When HfV2C2 (space group P3m1) (on the lattice of HfTi2C2) is calculated with r2SCAN, the DOS within ~0.2 eV of EF is 0.557 states/eV per atom, the spin polarization around the Fermi energy is 34.47 % and the highest spin magnetic moment among all atomic sites is 1.306 μ_B. We ran r2SCAN on La₅As₄Bi (space group #166) and found that its DOS within ~0.2 eV of EF is 0.124 states/eV per atom.